First-principles data

Calculations on iridium impurity atoms dissolved in hexagonal niobium disilicide [P6222] (chemical potentials bounded by the elemental phases or spontaneous vacancy formation, competing compounds not considered) with PBEsol on r2SCAN geometries (remark: the same calculation in r2SCAN missed its lab check; this route is in doubt) yield an equilibrium activation energy for diffusion by the Nb vacancy mechanism, relative to its most stable site (Nb-rich limit) of 9.13 eV and an activation energy for Nb-vacancy-mediated diffusion at equilibrium under Si-rich conditions, referenced to the most stable site of 6.51 eV.